Simulation summary

- ordered Ga₀.₅Al₀.₅Sb [No. 115]: DFT-HSE06 minimum vertical separation between the two lowest conduction bands near the CBM (HSE06, up to 5 eV) 0.52 eV
- CoTi2O2(PO4)2 [P21/c]: r2SCAN+U (remark: the magnetic order is undecided) site magnetic moment (max.) 2.63 μB, saturation magnetic polarisation J_s 0.20 T, energy change from FM to the most stable non-FM ordering 0.0 meV per magnetic atom
- FeTlO₃ [No. 62]: Meep, on r2SCAN+U with the gap of HSE06 193 nm extinction ratio as a wire-grid polarizer 19.8 dB, wire grid polarizer transmission (193 nm) 27 %
- SnTi₂C MAX phase: the Boltzmann equation for a metal (on r2SCAN's electron-phonon coupling, with PBEsol's spin-orbit correction) r2SCAN electron mean free path at room temperature, including any spin-orbit correction 9.9 nm, resistivity due to electron-phonon scattering at room temperature 14.30 uOhm cm, r2SCAN resistivity of a square wire of width 8 nm at room temperature, including any spin-orbit correction 20.7 uOhm cm, Drude momentum relaxation time of electrons at room temperature in r2SCAN, with any spin-orbit coupling correction included 16.3 fs, resistivity anisotropy ρ_max/ρ_min (r2SCAN, with any spin-orbit correction) 2.66, phonon-limited resistivity at room temperature along the most conductive direction (r2SCAN, with any spin-orbit correction) 11.32 uOhm cm
- Ti₅ON₄ [No. 71]: r2SCAN, for the best-conducting or the mean polarisation (remark: above a zero of ε1 at 3.20 eV that is too damped to count) lowest plasmon energy ħω_p (highest-conductivity or averaged polarization) 12.43 eV
- VTiO₄ [No. 65]: r2SCAN+U net spin moment 0.00 μB per atom
- trigonal Te [No. 152]: r2SCAN+rVV10 κ_ph,a (300 K, r2SCAN BTE) 1.18 W/m-K, component of the lattice thermal conductivity tensor along b at room temperature (DFT-r2SCAN, BTE) 1.18 W/m-K, c-axis phonon thermal conductivity κ_ph at room temperature (Boltzmann transport equation, r²SCAN meta-GGA) 2.50 W/m-K, phonon mean-free-path at a normalised accumulated thermal conductivity of 0.5 at room temperature (Peierls–Boltzmann equation, r²SCAN) 22.7 nm, direction-averaged phonon thermal conductivity of the isotopically pure crystal at room temperature from the Boltzmann transport equation with r2SCAN 1.64 W/m-K, four-phonon (4ph) share of scattering among the phonons responsible for heat transport at room temperature from the Peierls–Boltzmann equation in r2SCAN 8.0 % [lab value: thermal conductivity = 2 W/(m K) (single crystal, in the basal plane), thermal conductivity = 0.0338 W/(cm K) (rhombohedral, along c, 300 K)]
- Nb3P2 [Pnma]: r2SCAN+rVV10 formation enthalpy -0.99 eV per atom
- EuSnI4 [P2/m]: DFT-r2SCAN shear modulus 5 GPa, Young's modulus (Y) 12 GPa
- Ca2NdTaO6 [Pc]: DFT-r2SCAN volume per atom 13.4 Å³/atom
- wurtzite GaN: DFT-PBEsol D_calc 6.11 g/cm³, formation energy ΔE_cp relative to the most competing phases -582 meV per atom [lab value: density = 6.15 g/cm³ (298 K)]
- Mn₄BaCl₁₂ [No. 204]: r2SCAN+U+rVV10 calculated energy gap 0.00 eV